First-principles data

RbLaCd3Se5 (P3m1) by r²SCAN+rVV10 → mean electron effective mass 0.20 electron masses
Tl4SeCl2 (Cc) by r²SCAN+rVV10 → mean electron effective mass 0.34 electron masses
Tl2PtSiS4 (I4/mcm) by r²SCAN+rVV10 → mean electron effective mass 0.37 electron masses
KCuO (Cmcm) by r2SCAN → mean electron effective mass 1.18 electron masses
YHfTaO6 (C2/c) by r2SCAN → mean electron effective mass 1.75 electron masses
RbTlH2S2 (I4/m) by r2SCAN → mean electron effective mass 0.39 electron masses
SrAs2O6 (P-31m) by r2SCAN → mean electron effective mass 0.48 electron masses
NaSnAs (P6_3mc) by r²SCAN+rVV10 → mean electron effective mass 0.27 electron masses
Si10O19 (P1) by r2SCAN → mean electron effective mass 0.85 electron masses
InGaS3 (P3m1) by r²SCAN+rVV10 → mean electron effective mass 0.22 electron masses
beryllium silicon nitride (Pmc2_1) by r2SCAN → mean electron effective mass 0.48 electron masses
AsTeI (P3m1) by r2SCAN → mean electron effective mass 0.55 electron masses
GaTeBr (Pnnm) by r²SCAN+D4 → mean electron effective mass 0.46 electron masses
HfSnS3 (R-3) by r²SCAN+rVV10 → mean electron effective mass 0.61 electron masses
Mn2SeS (Pmmn) by r2SCAN → mean electron effective mass 0.87 electron masses
NbSe2Cl2 (C2/m) by r²SCAN+rVV10 → mean electron effective mass 0.64 electron masses
CaMnZnP2 (P2/m) by r2SCAN → mean electron effective mass 0.64 electron masses
LaHgI5 (Pm) by r²SCAN+rVV10 → mean electron effective mass 0.56 electron masses
Bi2AlSe4Br (C2/m) by r²SCAN+D4 → mean electron effective mass 0.33 electron masses
NaMgSb (Pnma) by r2SCAN → mean electron effective mass 0.51 electron masses
LiBaSb (P-6m2) by r²SCAN+rVV10 → mean electron effective mass 0.47 electron masses
Rb3AuSn4 (Pmmn) by r2SCAN → mean electron effective mass 0.47 electron masses
ScOCl (Pmmn) by r²SCAN+rVV10 → mean electron effective mass 2.03 electron masses
tungsten disulfide (P-6m2) by r²SCAN+D4 → mean electron effective mass 0.58 electron masses
YTh2TaO8 (P2/c) by r2SCAN → mean electron effective mass 3.81 electron masses
AsSI (P21/c) by r²SCAN+rVV10 → mean electron effective mass 1.42 electron masses
AlHS (P3m1) by r2SCAN → mean electron effective mass 0.53 electron masses
InCrS3 (R3c) by r2SCAN → mean electron effective mass 0.79 electron masses
AlSiTe (R-3m) by HSE06 with spin-orbit coupling where it matters → mean electron effective mass 0.70 electron masses
GaSiS (R-3m) by r²SCAN+rVV10 → mean electron effective mass 0.21 electron masses
LiZn2O(BO3) (Pc) by r2SCAN → mean electron effective mass 0.43 electron masses
Lu2Cu2Se3S (P21/m) by r²SCAN+D4 → mean electron effective mass 0.65 electron masses